Calculated properties

* HfNbAg [P4/nmm, No. 129], (0 0 1) surface, t_film = 9.6 Å: DFT-HSE06 E_vac − EF 3.9 eV
* Pt6Ge3Si [Amm2, No. 38], (0 1 0) surface, t_film = 5.2 Å: DFT-HSE06 E_vac − EF 5.1 eV
* HfNiGa [P-62m, No. 189], (10-10) surface, t_film = 11.8 Å: DFT-r2SCAN E_vac − EF 4.1 eV
* HfTiGe [I4/mmm, No. 139], (0 0 1) surface, t_film = 14.7 Å: DFT-r2SCAN E_vac − EF 3.3 eV
* Ti4IrRh [P4/mmm, No. 123], (1 0 1) surface, t_film = 5.8 Å: DFT-HSE06 E_vac − EF 3.3 eV
* Ca6IrAg5 [Cmmm, No. 65], (0 1 0) surface, t_film = 7.6 Å: r2SCAN+D3(BJ)-ATM E_vac − EF 3.1 eV
* TiNi6Ge6 [P6/mmm], (10-11) surface, 7.5 Å film: DFT (LDA) E_vac − EF 4.8 eV
* Li2IrSi3 [P63/mmc, No. 194], (10-10) surface, t_film = 8.6 Å: HSE12 E_vac − EF 3.9 eV
* Nb3VTe8, nanosheet: DFT-PBEsol (remark: not the ground state) E_vac − EF 4.6 eV
* W4Pt5Cu [P4/mmm], (110) surface, 7.7 Å film: HISS E_vac − EF 4.8 eV
* Nb2CrMn [Fm-3m, No. 225], (1 1 0) surface, t_film = 4.3 Å: DFT (LDA) E_vac − EF 4.6 eV
* TaRh2 [I41/amd, No. 141], (1 0 1) surface, t_film = 7.6 Å: EV93 E_vac − EF 3.8 eV
* LaIrAl3 [I4mm, No. 107], (1 0 0) surface, t_film = 10.7 Å: MGGAC E_vac − EF 3.9 eV
* Ba2In2Bi2P [C2/m, No. 12], (0 1 0) surface, t_film = 10.8 Å: r2SCAN+D3(BJ) E_vac − EF 3.5 eV
* CaBi2F8, (100) film, about 8 Å thick (on the ordered crystal's own axes), with Br for the outermost F: DFT (LDA) (remark: doubtful) E_vac − EF 4.7 eV
* Mg4MnPd5 [P4/mmm, No. 123], (1 1 0) surface, t_film = 8.5 Å: DFT-r2SCAN (remark: not the ground state) E_vac − EF 4.1 eV
* ScPd5Zn4 [P4/mmm, No. 123], (1 1 0) surface, t_film = 4.5 Å: AM05 E_vac − EF 3.9 eV
* TaMnGe [P-62m, No. 189], (10-10) surface, t_film = 22.2 Å: DFT-r2SCAN (remark: doubtful) E_vac − EF 4.2 eV
* SrAg2Bi2 [P4/nmm], (100) surface, 9.5 Å film: SG4 E_vac − EF 3.7 eV
* Hf8Sn [I4/mmm, No. 139], (1 0 0) surface, t_film = 9.5 Å: SCAN+rVV10 E_vac − EF 3.7 eV
* In2PAs [P-6m2, No. 187], (11-20) surface, t_film = 9.7 Å: MS-B86bl E_vac − EF 5.0 eV
* YMnFeGe2 [I-4m2, No. 119], (1 0 0) surface, t_film = 3.9 Å: r2SCAN+rVV10 E_vac − EF 4.2 eV
* GeAsSe, Te substituting for As in a sheet, 1 in 12: DFT-HSE06 E_vac − EF 4.1 eV
* LaY4Al5 [P4/mmm], (101) surface, 10.6 Å film: DFT-PBEsol E_vac − EF 3.4 eV
* ZrVSb [I4/mmm, No. 139], (0 0 1) surface, t_film = 14.3 Å: DFT-HSE06 E_vac − EF 3.3 eV
* W3Si4 [I4/mmm, No. 139], (1 0 0) surface, t_film = 6.3 Å: r2SCAN+SOC E_vac − EF 4.6 eV
* NiGe (nickel germanide) [P6/mmm, No. 191], (10-10) surface, t_film = 5.7 Å: DFT-PBEsol E_vac − EF 4.8 eV
* BaLa3 [P4/mmm, No. 123], (1 1 0) surface, t_film = 13.1 Å: r2SCAN+SOC E_vac − EF 2.5 eV
* Sc5AsSe4 [Immm, No. 71], (1 0 0) surface, t_film = 3.8 Å: DFT-HSE06 (remark: doubtful: the cell's symmetry or starting geometry may have kept it from a lower structure) E_vac − EF 3.2 eV
* MoReS4, neutral molybdenum antisite on the rhenium site (site 2 of 2) in a sheet, supercell of 36 atoms: DFT-HSE06 (remark: doubtful: a missing or small moment may come from starting with too little spin, or none) E_vac − EF 4.6 eV
* YZn2Ga [P63/mmc, No. 194], (10-10) surface, t_film = 11.1 Å: DFT-r2SCAN E_vac − EF 3.1 eV
* Sc4Pd2Al [R-3m], (0001) surface, 14.7 Å film: rev-vdW-DF2 E_vac − EF 2.9 eV